Within r2SCAN, cubic Ca6ZrS8 (Fm-3m) is found to have a m_e* (DOS) of 1.9 mₑ, a conduction band effective density of states N_c at 300 K of 6.5e+19 per cm³, a spacing of the two lowest CBs of 0.00 eV, a m_h* of 1.4 mₑ, an effective hole mass for density of states calculations of 2.7 mₑ and a valence band effective density of states N_v at 300 K of 1.1e+20 per cm³.